| Compound | Case | Method | Remark | log10 of the uptake selectivity for Cu(111) over SiO₂ (ratio of rates) at 150 °C | log10 of the uptake selectivity for Cu(111) over SiO₂ (ratio of rates) at 250 °C | log10 of the uptake selectivity for Cu(111) over SiO₂ (ratio of rates) at 350 °C |
|---|---|---|---|---|---|---|
| pair of bare Cu(111) and, as its reference, amorphous SiO₂ with 4.1 OH/nm² | initial uptake of (cyclopentadienyl)tris(dimethylamido)hafnium after the inhibitor acetylacetone (enol) (100 Pa; a layer with a one-molecule gap in each cell wherever it stays), p_precursor = 10 Pa | transition-state theory on rev-vdW-DF2//r2SCAN+rVV10 (no better than guessing on published processes) | this method missed its lab check on sticking probabilities; first steps on ideal surfaces, not a film's selectivity; one patch of a glass that a learned potential made; the slab has a lower form; this approach missed its lab check on selectivity; uptake on Cu(111) is rough | -1.6 | -2.5 | -3.1 |